compound & case & method & remark & isotropic hyperfine parameter a(⁶⁹Ga) [MHz] & dipolar hyperfine coupling T(⁶⁹Ga) (A∥ = A$_{iso}$ + 2T) [MHz] \\
\hline
wurtzite GaN & Ca replacing Ga adjacent to As replacing N, charge +2, spin 1/2, about C1 symmetry, nucleus: Ga with 3 N at 1.88 to 1.89 Å, 2.79 Å from the atom with the most spin & r2SCAN on HSE06 geometries & the isotropic part lacks core polarization; in a test radical the isotropic part was over 25% off the all-electron value & -4.88 & 5.85 \\
beta-Ga$_{2}$O$_{3}$ & Cl replacing O adjacent to C replacing O, charge 0, spin 1/2, on the O site with 3 Ga at a mean 1.91 Å and the O site with 4 Ga at a mean 2.01 Å, about Cs symmetry, nucleus: Ga with 5 O at 1.91 to 2.09 Å and 1 C at 2.19 Å, 2.19 Å from the atom with the most spin & PBEsol on HSE06 geometries & this charge is never the stable one; the isotropic part lacks core polarization & 383 & 31.4 \\